We ran N12 on InGaV2O8 (space group C2/m) and found that its directional harmonic mean hole mass ⟨1/mh*⟩⁻¹ is 2.085 m_0 and its alloy formation enthalpy from the Cmcm parent compounds InVO4 and GaVO4 is -0.246 meV/atom. When CsRb3N6I2 (space group #75) is calculated with HSE, the directional harmonic mean hole mass ⟨1/mh*⟩⁻¹ is 1.353 m_0 and the alloy formation enthalpy from the P4/mbm parent compounds Rb2N3I and Cs2N3I is 2.821 meV/atom. When In4AlP5 (space group #44) is calculated with GGA-PBEsol, the directional harmonic mean hole mass ⟨1/mh*⟩⁻¹ is 0.186 m_0, the shear modulus (VRH average) is 34.57 GPa, the VRH Young's modulus is 89.14 GPa, the ν_VRH is 0.289, the empirical Vickers hardness estimate is 5.220 GPa and the polycrystalline P-wave velocity is 5.156 km/s. We ran LDA on TiAs2O6Br2 (space group #147) (remark: doubtful) and found that its directional harmonic mean hole mass ⟨1/mh*⟩⁻¹ is 2.250 m_0.